Computed values

compound, system, method, remark, segregation energy relative to a substitutional site in bulk W (negative = favorable segregation) [eV]
bcc W Σ3 (111)[1-10] symmetric tilt grain boundary containing Ag solute, "solute swapped for a W atom 2.9 Å from the plane of the boundary, one per 0.70 nm² of boundary area", DFT (r2SCAN), this method missed its lab check, 0.02